Simulation summary

[r²SCAN+rVV10] trigonal Mg2GePBr5 [No. 156]: magnetization M = 0.00 μB/atom